DFT results

Task: estimate the LDA result for tetragonal NiCs2Cl5 [I4mm, #107] (remark: doubtful: it includes the strain energy of another functional's geometry).
Answer: formation energy from the elements -1.47 eV per atom

Q: What does r²SCAN give for tetragonal Ga2PtIrBa [P4/nmm, #129]?
A: The formation energy from the elements is -0.73 eV per atom.

Task: estimate the r2SCAN+rVV10 result for a 2D form of tetragonal ThNAt [P4/nmm, #129] (1L nanosheet) (remark: doubtful: it includes the strain energy of another functional's geometry).
Answer: formation energy from the elements -2.05 eV per atom

Task: estimate the r²SCAN result for Ag2Cu3Al2 [C2/m].
Answer: formation energy from the elements -0.11 eV per atom

Q: What does r²SCAN give for orthorhombic Cd2Zn2Fr4SbAs3 [Imm2, #44]?
A: The formation energy from the elements is -0.44 eV per atom.

Q: What does HSE give for Cr2Ta2C3 [C2/m] (remark: doubtful: it includes the strain energy of another functional's geometry)?
A: The formation energy from the elements is -0.18 eV per atom.

Q: What does PET-OMat-S (machine-learned potential) give for hexagonal Pd3Ti3Ge2Si [P-62m, #189]?
A: The formation energy from the elements is -0.73 eV per atom.

Task: estimate the PET-OMat-S (machine-learned potential) result for orthorhombic Zn3Cu2 [Fdd2, #43].
Answer: formation energy from the elements -0.06 eV per atom
As measured, Zn3Cu2 (phase not stated) has a formation enthalpy of -16 kcal/mol (298 K).